Relaxed structures from a DFT study of these cases:
- off-center O on Si's site in CoSi2 (Fm-3m)
- interstitial O in CoSi2 (Fm-3m)
- off-center O on Co's site in CoSi2 (Fm-3m)

They can include metastable forms and reference structures, such as a clean host or a free molecule. Learned potentials proposed many of the starting structures, and made any amorphous part.

A periodic cell (Co64OSi128), relaxed in r2SCAN:
193
Lattice="0 10.632 10.632 10.632 0 10.632 10.632 10.632 0" pbc="T T T"
Co 7.976 7.977 0.001
Si 6.64 6.64 1.312
Si 9.306 9.31 1.313
Si 1.23 1.225 1.379
Si 4.132 4.129 1.437
Co 2.658 2.662 2.478
Co 2.658 0.071 2.679
Co 0.065 2.656 2.682
Co 5.251 2.656 2.682
Co 2.658 5.251 2.682
Co 7.968 5.313 2.653
Si 6.654 3.99 3.996
Si 9.303 6.649 3.974
Si 3.991 6.654 3.997
Si 6.648 6.652 3.981
Si 6.648 9.3 3.979
Si 9.293 9.299 3.981
Si 11.954 9.304 3.987
Si 9.293 11.958 3.995
Si 4.051 1.265 4.067
Si 1.261 4.052 4.075
Si 4.055 4.052 4.075
Si 11.897 11.897 4.067
Co 2.658 2.66 5.22
Co 5.346 5.344 5.346
Co 10.622 5.318 5.306
Co 2.658 7.972 5.313
Co 7.976 7.97 5.313
Co 5.32 10.628 5.309
Co 10.602 10.607 5.342
Si 3.987 3.986 6.646
Si 9.304 3.983 6.641
Si 11.931 6.686 6.602
Si 3.986 9.298 6.639
Si 6.643 9.302 6.644
Si 6.649 11.963 6.638
Si 11.962 11.963 6.641
Si 14.618 11.963 6.641
Si 11.961 14.618 6.646
Si 6.652 1.331 6.653
Si 6.654 3.986 6.655
Si 9.302 6.641 6.652
Si 1.328 6.651 6.654
Si 3.988 6.651 6.654
Si 6.664 6.658 6.666
Si 9.287 9.287 6.659
Si 11.96 9.302 6.651
Si 14.62 9.302 6.651
Si 9.296 11.963 6.653
Si 9.294 14.618 6.655
Co 2.658 5.307 7.965
Co 7.98 5.309 7.985
Co 5.318 7.972 7.979
Co 10.628 7.975 7.983
Co 15.952 7.975 7.983
Co 7.974 10.629 7.976
Co 13.29 10.645 7.966
Co 18.606 10.629 7.976
Co 10.643 13.289 7.967
Co 15.936 13.289 7.967
Co 7.968 15.941 7.985
Co 10.63 18.604 7.979
Si 11.93 4.068 9.184
Si 4.104 11.831 9.156
Si 9.262 1.335 9.287
Si 6.64 3.981 9.302
Si 9.286 3.978 9.3
Si 3.984 6.635 9.302
Si 6.647 6.641 9.306
Si 9.309 6.641 9.313
Si 11.974 6.658 9.287
Si 14.606 6.658 9.287
Si 1.329 9.262 9.292
Si 3.987 9.262 9.292
Si 6.643 9.305 9.31
Si 9.304 9.306 9.309
Si 11.966 9.309 9.301
Si 14.614 9.309 9.301
Si 17.276 9.306 9.309
Si 6.686 11.967 9.287
Si 9.31 11.964 9.301
Si 11.961 11.96 9.304
Si 14.619 11.96 9.304
Si 17.27 11.964 9.301
Si 6.662 14.61 9.3
Si 9.308 14.613 9.302
Si 11.962 14.619 9.304
Si 14.618 14.619 9.304
Si 9.301 17.273 9.306
Si 11.964 17.267 9.302
Co 5.316 5.314 10.63
Co 10.671 5.274 10.617
Co 7.972 7.977 10.633
Co 13.29 7.968 10.639
Co 10.633 10.633 10.63
Co 15.946 10.633 10.63
Co 5.281 10.672 10.614
Co 7.967 13.29 10.642
Co 13.29 13.29 10.628
Co 18.613 13.29 10.642
Co 10.632 15.946 10.63
Co 13.29 18.611 10.642
Si 9.308 6.64 11.944
Si 6.642 9.31 11.945
Si 9.278 3.983 11.97
Si 6.644 6.643 11.961
Si 11.969 6.667 11.969
Si 14.611 6.667 11.969
Si 3.978 9.29 11.973
Si 9.304 9.303 11.962
Si 11.96 9.313 11.958
Si 14.62 9.313 11.958
Si 17.276 9.303 11.962
Si 4.086 11.857 12.011
Si 6.66 11.969 11.976
Si 9.313 11.959 11.958
Si 11.963 11.96 11.959
Si 14.617 11.96 11.959
Si 17.267 11.959 11.958
Si 19.92 11.969 11.976
Si 6.67 14.615 11.97
Si 9.312 14.622 11.96
Si 11.962 14.619 11.959
Si 14.618 14.619 11.959
Si 17.268 14.622 11.96
Si 9.304 17.275 11.961
Si 11.958 17.269 11.959
Si 14.622 17.269 11.959
Si 11.969 19.922 11.973
Si 11.816 4.129 12.069
Co 7.979 5.313 13.285
Co 5.313 7.985 13.279
Co 10.638 7.968 13.282
Co 15.942 7.968 13.282
Co 7.97 10.639 13.282
Co 13.29 10.629 13.288
Co 18.61 10.639 13.282
Co 10.632 13.289 13.285
Co 15.948 13.289 13.285
Co 13.29 15.948 13.285
Co 10.635 18.617 13.279
Si 9.3 6.652 14.613
Si 11.957 6.654 14.629
Si 6.654 9.299 14.613
Si 9.3 9.3 14.611
Si 11.96 9.305 14.614
Si 14.62 9.305 14.614
Si 6.655 11.958 14.626
Si 9.306 11.96 14.614
Si 11.958 11.958 14.606
Si 14.622 11.958 14.606
Si 17.274 11.96 14.614
Si 9.305 14.617 14.611
Si 11.956 14.624 14.608
Si 14.624 14.624 14.608
Si 17.274 14.617 14.611
Si 19.926 14.622 14.628
Si 11.958 17.277 14.607
Si 14.622 17.277 14.607
Si 17.277 17.281 14.606
Si 14.626 19.936 14.619
Co 10.628 10.628 15.941
Co 7.972 13.29 15.941
Co 13.29 13.294 15.936
Co 18.608 13.29 15.941
Co 15.958 15.95 15.938
Co 13.29 18.625 15.924
Co 18.604 18.602 15.945
Co 21.234 15.976 15.978
Co 15.978 21.239 15.974
Si 11.958 11.963 17.228
Si 14.622 11.963 17.228
Si 14.649 17.317 17.234
Si 9.305 9.302 17.276
Si 11.962 9.298 17.271
Si 9.299 11.963 17.27
Si 11.967 14.632 17.252
Si 14.613 14.632 17.252
Si 17.276 14.615 17.273
Si 17.278 17.273 17.284
Si 19.916 17.29 17.298
Si 17.292 19.919 17.291
Co 13.29 16.029 18.519
Co 13.29 10.655 18.615
Co 10.652 13.286 18.617
Co 15.928 13.286 18.617
Si 11.844 11.831 19.788
Si 14.65 14.7 19.816
Si 17.271 17.273 19.945
Si 19.937 19.937 19.942
O 13.29 13.898 20.512
Co 10.667 10.672 21.246
Co 15.908 15.906 21.249

A periodic cell (Co64OSi128), relaxed in r2SCAN:
193
Lattice="0 10.632 10.632 10.632 0 10.632 10.632 10.632 0" pbc="T T T"
Co 7.951 7.951 0.002
Si 1.234 1.234 1.288
Si 4.031 4.031 1.288
Si 6.634 6.634 1.33
Si 9.256 9.256 1.363
Co 2.649 0.097 2.641
Co 0.097 2.649 2.641
Co 2.688 2.688 2.636
Co 5.258 2.672 2.674
Co 2.672 5.258 2.674
Co 7.97 5.312 2.66
Co 5.312 7.97 2.66
Si 6.65 3.996 3.997
Si 9.299 6.648 3.981
Si 3.996 6.65 3.997
Si 6.65 6.65 3.992
Si 6.648 9.299 3.981
Si 9.303 9.303 3.992
Si 11.966 9.31 3.98
Si 9.31 11.966 3.98
Si 4.05 1.27 4.066
Si 1.27 4.05 4.066
Si 4.056 4.056 4.068
Si 11.901 11.901 4.064
Co 2.658 2.658 5.25
Co 10.626 5.326 5.308
Co 7.978 7.978 5.316
Co 13.287 7.98 5.306
Co 5.326 10.626 5.308
Co 10.613 10.613 5.344
Co 7.98 13.287 5.306
Co 5.343 5.343 5.354
Si 6.642 1.333 6.647
Si 3.985 3.985 6.649
Si 9.296 3.989 6.635
Si 1.333 6.642 6.647
Si 11.968 6.645 6.642
Si 3.989 9.296 6.635
Si 6.645 11.968 6.642
Si 14.618 11.961 6.648
Si 11.961 14.618 6.648
Si 6.655 3.987 6.656
Si 9.306 6.647 6.652
Si 3.987 6.655 6.656
Si 6.664 6.664 6.664
Si 6.647 9.306 6.652
Si 9.292 9.292 6.665
Si 11.961 9.298 6.652
Si 14.617 9.298 6.651
Si 9.298 11.961 6.652
Si 11.964 11.964 6.651
Si 9.298 14.617 6.651
Co 7.963 0 7.964
Co 7.979 5.317 7.984
Co 0 7.963 7.964
Co 5.317 7.979 7.984
Co 10.637 7.972 7.981
Co 7.972 10.637 7.981
Co 13.293 10.639 7.97
Co 10.639 13.293 7.97
Co 15.939 13.291 7.97
Co 13.291 15.939 7.97
Si 11.876 4.092 9.182
Si 4.092 11.876 9.182
Si 9.273 1.32 9.298
Si 6.641 3.982 9.304
Si 9.278 3.977 9.294
Si 3.982 6.641 9.304
Si 6.646 6.646 9.308
Si 9.31 6.642 9.316
Si 11.966 6.673 9.293
Si 14.618 6.653 9.294
Si 1.32 9.273 9.298
Si 3.977 9.278 9.294
Si 6.642 9.31 9.316
Si 9.303 9.303 9.303
Si 11.967 9.309 9.304
Si 14.616 9.301 9.302
Si 17.263 9.297 9.3
Si 6.673 11.966 9.293
Si 9.309 11.967 9.304
Si 11.959 11.959 9.305
Si 14.619 11.96 9.305
Si 17.269 11.963 9.3
Si 6.653 14.618 9.294
Si 9.301 14.616 9.302
Si 11.96 14.619 9.305
Si 14.62 14.62 9.308
Si 9.297 17.263 9.3
Si 11.963 17.269 9.3
Co 5.319 5.319 10.631
Co 10.675 5.272 10.621
Co 7.976 7.976 10.636
Co 13.293 7.966 10.641
Co 10.629 10.629 10.631
Co 15.947 10.632 10.629
Co 5.272 10.675 10.621
Co 7.966 13.293 10.641
Co 13.29 13.29 10.63
Co 18.614 13.287 10.641
Co 10.632 15.947 10.629
Co 13.287 18.614 10.641
Si 9.311 6.637 11.946
Si 6.637 9.311 11.946
Si 9.293 3.974 11.969
Si 11.876 4.118 12.038
Si 6.646 6.646 11.965
Si 11.973 6.667 11.977
Si 14.62 6.652 11.978
Si 3.974 9.293 11.969
Si 9.304 9.304 11.966
Si 11.961 9.31 11.959
Si 14.622 9.305 11.961
Si 17.269 9.302 11.965
Si 4.118 11.876 12.038
Si 19.937 11.95 11.955
Si 6.667 11.973 11.977
Si 9.31 11.961 11.959
Si 11.961 11.961 11.956
Si 14.62 11.96 11.958
Si 17.271 11.958 11.96
Si 6.652 14.62 11.978
Si 9.305 14.622 11.961
Si 11.96 14.62 11.958
Si 14.62 14.62 11.956
Si 17.27 14.619 11.957
Si 9.302 17.269 11.965
Si 11.958 17.271 11.96
Si 14.619 17.27 11.957
Si 11.95 19.937 11.955
Co 7.983 5.305 13.282
Co 5.305 7.983 13.282
Co 10.638 7.968 13.285
Co 7.968 10.638 13.285
Co 13.291 10.631 13.284
Co 18.609 10.642 13.294
Co 10.631 13.291 13.284
Co 15.949 13.291 13.284
Co 13.291 15.949 13.284
Co 10.642 18.609 13.294
Si 9.297 6.649 14.61
Si 11.964 6.649 14.621
Si 6.649 9.297 14.61
Si 9.303 9.303 14.607
Si 11.961 9.305 14.614
Si 14.619 9.308 14.615
Si 6.649 11.964 14.621
Si 9.305 11.961 14.614
Si 11.958 11.958 14.604
Si 14.625 11.956 14.607
Si 17.271 11.965 14.614
Si 9.308 14.619 14.615
Si 11.956 14.625 14.607
Si 14.621 14.621 14.607
Si 17.277 14.619 14.613
Si 19.94 14.608 14.612
Si 11.965 17.271 14.614
Si 14.619 17.277 14.613
Si 17.278 17.278 14.607
Si 14.608 19.94 14.612
Co 7.976 7.976 15.94
Co 13.291 7.968 15.938
Co 10.632 10.632 15.941
Co 7.968 13.291 15.938
Co 13.291 13.291 15.935
Co 15.949 15.949 15.935
Co 21.237 15.97 15.967
Co 15.97 21.237 15.967
Si 11.965 11.965 17.233
Si 14.62 11.951 17.228
Si 11.951 14.62 17.228
Si 14.625 14.625 17.246
Si 9.305 9.305 17.269
Si 11.962 9.293 17.266
Si 9.293 11.962 17.266
Si 17.275 14.614 17.266
Si 14.614 17.275 17.266
Si 17.275 17.275 17.265
Si 19.912 17.281 17.287
Si 17.281 19.912 17.287
Co 13.295 10.644 18.6
Co 10.644 13.295 18.6
Co 15.919 13.296 18.611
Co 13.296 15.919 18.611
Co 18.594 15.94 18.603
Co 15.94 18.594 18.603
Si 11.795 11.795 19.791
Si 14.628 14.628 19.935
Si 17.267 17.267 19.93
Si 19.876 19.876 19.887
O 12.528 12.528 21.123
Co 21.152 21.152 21.243
Co 15.937 15.937 21.254
